r2SCAN run on double perovskite TaScSr2O6 (space group P21/c) finished: volumetric mass density = 6.30 g cm⁻³, formation energy ΔE_cp relative to the most competing phases = -76 meV/atom, E_coh = 6.76 eV per atom
r2SCAN+rVV10 run on LaC (space group I4/mmm) finished: volumetric mass density = 6.20 g cm⁻³, E_coh = 5.74 eV per atom, DOS at the Fermi level = 0.701 per eV per atom
r2SCAN run on NiCo2W2TaB3 (space group Pnma) finished: volumetric mass density = 13.55 g cm⁻³, formation energy ΔE_cp relative to the most competing phases = 4 meV/atom, E_coh = 6.75 eV per atom, DOS at the Fermi level = 0.22 per eV per atom
r2SCAN+rVV10 run on ZrCl4 (space group P21212) finished: volumetric mass density = 2.98 g cm⁻³, formation energy ΔE_cp relative to the most competing phases = 36 meV/atom, E_coh = 4.37 eV per atom [experimental value: ZrCl4 (P2/c): density = 2.8 g/cm³ (specific gravity), cohesive energy = 4.28 eV per atom (heats of formation)]
r2SCAN run on TaMg2B4 (space group R-3m) finished: volumetric mass density = 5.88 g cm⁻³, formation energy ΔE_cp relative to the most competing phases = 65 meV/atom, E_coh = 5.55 eV per atom, DOS at the Fermi level = 0.24 per eV per atom
r2SCAN run on Pt5Ni6 (space group P1) finished: volumetric mass density = 15.39 g cm⁻³, formation energy ΔE_cp relative to the most competing phases = 31 meV/atom, E_coh = 5.21 eV per atom, DOS at the Fermi level = 0.73 per eV per atom
r2SCAN run on AlSbSiO6 (space group P42nm) finished: volumetric mass density = 5.40 g cm⁻³, formation energy ΔE_cp relative to the most competing phases = 65 meV/atom, E_coh = 5.58 eV per atom
r2SCAN run on Sc2Hf4TiTaN10 (space group Cm) finished: volumetric mass density = 9.32 g cm⁻³, E_coh = 7.04 eV per atom, DOS at the Fermi level = 0.055 per eV per atom
r2SCAN run on GeAs (space group C2/m) finished: volumetric mass density = 4.74 g cm⁻³, formation energy ΔE_cp relative to the most competing phases = -11 meV/atom, E_coh = 3.43 eV per atom [experimental value: density = 5.37 g/cm³ (SiAs type, directly measured density)]
r2SCAN run on Al3Nd7LiNaO16 (space group Cm) finished: volumetric mass density = 6.75 g cm⁻³, formation energy ΔE_cp relative to the most competing phases = 29 meV/atom
r2SCAN run on Zr2PbO (space group P-3m1) finished: volumetric mass density = 8.53 g cm⁻³, formation energy ΔE_cp relative to the most competing phases = 273 meV/atom, E_coh = 5.63 eV per atom, DOS at the Fermi level = 0.48 per eV per atom
r2SCAN run on V2CN (space group P63/mmc) finished: volumetric mass density = 6.09 g cm⁻³, formation energy ΔE_cp relative to the most competing phases = 123 meV/atom, E_coh = 6.29 eV per atom, DOS at the Fermi level = 0.54 per eV per atom
r2SCAN run on Ti4Hf8ScMg3N16 (space group I4/mmm) finished: volumetric mass density = 9.37 g cm⁻³, formation energy ΔE_cp relative to the most competing phases = 34 meV/atom, E_coh = 6.70 eV per atom, DOS at the Fermi level = 0.21 per eV per atom
r2SCAN+rVV10 run on matlockite-type PbBrF finished: volumetric mass density = 7.74 g cm⁻³, formation energy ΔE_cp relative to the most competing phases = -44 meV/atom, E_coh = 3.71 eV per atom
r2SCAN run on Sn2TiO6 (space group P42/mnm) finished: volumetric mass density = 6.10 g cm⁻³, formation energy ΔE_cp relative to the most competing phases = 33 meV/atom, E_coh = 5.46 eV per atom
r2SCAN run on Be3Cu2Rh (space group P-3m1) finished: volumetric mass density = 7.16 g cm⁻³, formation energy ΔE_cp relative to the most competing phases = 44 meV/atom, E_coh = 4.41 eV per atom, DOS at the Fermi level = 0.35 per eV per atom